Calculated properties

Formula; Symmetry; System; Method; Remark; Result; experiment
SrAl2HfO6; R32; -; GW (G0W0 from PBEsol); -; computed direct gap E_g,dir 5.519 eV; -
Pb5STe4; R-3m; +2.25% biaxial strain in the (11-20) plane; HSE06; -; computed direct gap E_g,dir 1.096 eV; -
MgTiO3 (magnesium metatitanate); Cmcm; -; HSE06; -; computed direct gap E_g,dir 3.701 eV; MgTiO3 (geikielite, R-3): band gap = 3.7 eV
LiF2H; R-3m; -; GW (G0W0 from PBEsol); -; computed direct gap E_g,dir 12.69 eV; -
C10H2Cl2O2S2; P21/c; pressurized to 6 GPa; N12-SX; -; computed direct gap E_g,dir 0.926 eV; -
Ba3Ti2O7; Imm2; -3% biaxial strain in the (010) plane; r²SCANh; -; computed direct gap E_g,dir 3.268 eV; -
SrPbGe2O6; Fm-3m; uniaxial [111] strain of +1.5%; SCAN0; -; computed direct gap E_g,dir 2.827 eV; -
C2H6Zn; P21/c; at 4 GPa; rVV10; -; computed direct gap E_g,dir 4.278 eV; -
C10H8As3O6Nb; C2; -; rVV10; -; computed direct gap E_g,dir 1.625 eV; -
PbTaNO2; P4mm; -; TASK; -; computed direct gap E_g,dir 3.025 eV; -
Ga3Al4P6As; R3m; +3.6% biaxial strain in the (0001) plane, other dimensions held; PBEsol; -; computed direct gap E_g,dir 1.076 eV; -
SrHfSe3; Cmcm; -; rSCAN; -; computed direct gap E_g,dir 0.847 eV; -
CaNb2S6; C2/m; -; N12-SX; -; computed direct gap E_g,dir 1.991 eV; -
LiGe2As3; Imm2; -; HSE06; doubtful; computed direct gap E_g,dir 0.567 eV; -
K2NiF4-type Ca2GeO4; I4/mmm; +1.5% biaxial strain in the (100) plane; TASK; -; computed direct gap E_g,dir 5.284 eV; -
Pb3GeSe4; I4/mmm; -; LAK; -; computed direct gap E_g,dir 0.839 eV; -
Sr2BiI; R-3m; -; RS-DDH; -; computed direct gap E_g,dir 1.825 eV; -
C10H8N6; P21/c; -; SCAN0; -; computed direct gap E_g,dir 5.242 eV; -
BaCaSn2O6; P4/mmm; -; HSE06; -; computed direct gap E_g,dir 3.132 eV; -
Hf3Br2Cl4; P3m1; -; LDA; -; computed direct gap E_g,dir 1.409 eV; -
NaAlSSe; R3m; -; HSE06; -; computed direct gap E_g,dir 3.400 eV; -
ordered Al0.5In0.5SiS3; P312; -; LMBJ; -; computed direct gap E_g,dir 3.097 eV; -
K2SiH6; Fm-3m; -; HSE06; -; "computed direct gap E_g,dir 3.539 eV; shear modulus (VRH average) 11.69 GPa; aggregate Young's modulus Y (VRH) 29.12 GPa; second-order elastic constant C11 34.02 GPa; second-order elastic constant C12 11.58 GPa; second-order elastic constant C44 12.02 GPa"; -
CsCdTlP2; C2/m; -; PBEsol; -; computed direct gap E_g,dir 0.187 eV; -
SnGe2Br6; C2/m; -; mTASK; -; computed direct gap E_g,dir 3.150 eV; -
C2HCl5; Pnma; uniaxial [001] strain of +2.4%; SCAN0; -; computed direct gap E_g,dir 7.205 eV; -
K2AuAgTe2; C2/m; -; PBE0-1/3; -; "computed direct gap E_g,dir 3.221 eV; median optical transition energy 5.994 eV"; -
Hg2MgSTe2; I-4m2; (110) in-plane biaxial strain of -1%; r²SCAN; -; computed direct gap E_g,dir 0.562 eV; -
CrP2 (chromium diphosphide); P63/mmc; -; r²SCAN; -; computed direct gap E_g,dir 0.451 eV; -
Zr2TiS2Se4; P3m1; -1% biaxial strain in the (0001) plane; HSE06+D3(BJ); -; computed direct gap E_g,dir 0.766 eV; -
Cu2ZnSnS4; I-4; at 4 GPa; r²SCAN; -; computed direct gap E_g,dir 0.650 eV; -
C27H22N2O; P-1; pressurized to 2 GPa; DD-r²SCANH; -; computed direct gap E_g,dir 3.420 eV; -